Calculated properties

When an O atom (bonded to 1 In and 2 Ga; 3.86 Å from the defect) at an O vacancy (charge +2; the missing O was bonded to 1 In, 1 Ga and 1 Zn; nearest metals Zn at 2.3 Å, Zn at 2.8 Å, Ga at 3.0 Å, Ga at 3.0 Å and In at 3.2 Å) in a-InGaZnO4 (cooling rate 3 K/ps) is calculated with r2SCAN (remark: such values missed their lab check; a learned potential made the glass), the ¹⁷O quadrupolar coupling constant C_Q is 3.99 MHz and the electric field gradient asymmetry parameter is 0.80.